First-principles data

Formula & Symmetry & Theory & Remark & Total energy with respect to the C2/m configuration with 56% unlike-atom pairs [meV per atom] \\
\hline
BiSbTe$_{3}$ & Cm, No. 8 & r2SCAN+D3(BJ) & doubtful: it includes the strain energy of another functional's geometry & 2.100 \\